First-principles data

At the anisotropic Eliashberg theory in r²SCAN level, orthorhombic TiGaGe [Cmcm] shows a superconducting temperature by anisotropic Eliashberg theory in r2SCAN, with any correction for spin-orbit coupling of 0.6 K.
According to anisotropic Eliashberg theory in r²SCAN, Ti8C3N4 [C2/m] has a superconducting temperature by anisotropic Eliashberg theory in r2SCAN, with any correction for spin-orbit coupling of 0.0 K.
According to anisotropic Eliashberg theory in r²SCAN, tetragonal Zr4CuGe [P4/mcc] (spin-orbit: if heavy) has a superconducting temperature by anisotropic Eliashberg theory in r2SCAN, with any correction for spin-orbit coupling of 8.4 K.
At the anisotropic Eliashberg theory in r²SCAN level, Pd2Zn [Pnma] shows a superconducting temperature by anisotropic Eliashberg theory in r2SCAN, with any correction for spin-orbit coupling of 0.0 K.
At the anisotropic Eliashberg theory in r²SCAN level, Sc3Si5 [P-62m] shows a superconducting temperature by anisotropic Eliashberg theory in r2SCAN, with any correction for spin-orbit coupling of 2.4 K.
At the anisotropic Eliashberg theory in r²SCAN level, rhombohedral Ti2CN [R-3m] (spin-orbit: if heavy) shows a superconducting temperature by anisotropic Eliashberg theory in r2SCAN, with any correction for spin-orbit coupling of 2.4 K.
According to anisotropic Eliashberg theory in r²SCAN, tetragonal Pd5ZnS [P4/mmm] has a superconducting temperature by anisotropic Eliashberg theory in r2SCAN, with any correction for spin-orbit coupling of 0.0 K.
At the anisotropic Eliashberg theory in r²SCAN level, RhSi2 [Fm-3m] shows a superconducting temperature by anisotropic Eliashberg theory in r2SCAN, with any correction for spin-orbit coupling of 6.9 K.
At the anisotropic Eliashberg theory in r²SCAN level, monoclinic Mg8In [C2/m] (spin-orbit: if heavy) shows a superconducting temperature by anisotropic Eliashberg theory in r2SCAN, with any correction for spin-orbit coupling of 0.0 K.
According to anisotropic Eliashberg theory in r²SCAN, monoclinic Y2ZrN3 [C2/m] (spin-orbit: if heavy) has a superconducting temperature by anisotropic Eliashberg theory in r2SCAN, with any correction for spin-orbit coupling of 0.5 K.
At the anisotropic Eliashberg theory in r²SCAN level, tetragonal Sc2Rh5ZnB2 [P4/mbm] shows a superconducting temperature by anisotropic Eliashberg theory in r2SCAN, with any correction for spin-orbit coupling of 0.0 K.
According to anisotropic Eliashberg theory in r²SCAN, tetragonal Sc4ZrN4 [I4/m] has a superconducting temperature by anisotropic Eliashberg theory in r2SCAN, with any correction for spin-orbit coupling of 0.0 K.